Calculated properties

| Compound | Symmetry | Case | Method | Remark | Result | measured |
|---|---|---|---|---|---|---|
| NbN | I41md | - | DFT-LDA | - | calculated gap between filled and empty levels 0.196 eV; calculated widest gap near the Fermi level 0.200 eV | NbN (δ, cubic, Fm-3m): band gap = 0 eV (a metal, no gap) |
| wurtzite aluminum nitride | - | (11-20)-oriented surface, 6.3 Å film | r2SCAN+D4 | - | surface energy 2.71 J/m² | - |
| B20 rhodium germanide | - | Ge_Rh^0, 32-atom cell | rev-vdW-DF2 | - | density of states within about 0.4 eV of the Fermi level 0.389 states/eV per atom | - |
| MoSiC2 | P3m1 | B substituting for Si (site 2 of 2), 1 in 8 | SCAN | doubtful: it includes the strain energy of another functional's geometry | substitution energy 2.04 eV | - |